Nb2Sn2S5Se3 [Cm] by rev-vdW-DF2 => average distance from the Nb site to its 6 nearest neighbors 2.534 Å
Li5NbO5 [C2/m] by DFT-PBE => average distance from the Nb site to its 6 nearest neighbors 2.000 Å
monoclinic Pt3NbS4Se4 [P2/m] by rVV10 => average distance from the Nb site to its 6 nearest neighbors 2.632 Å
monoclinic Pt3NbS6Se2 [P2/m] by PBE+D3(BJ) => average distance from the Nb site to its 6 nearest neighbors 2.476 Å
TaWNbP3 [Cm] by DFT-r2SCAN => average distance from the Nb site to its 6 nearest neighbors 2.514 Å
monoclinic PtNbSe2Te2 [P2/m] by rev-vdW-DF2 => average distance from the Nb site to its 6 nearest neighbors 2.678 Å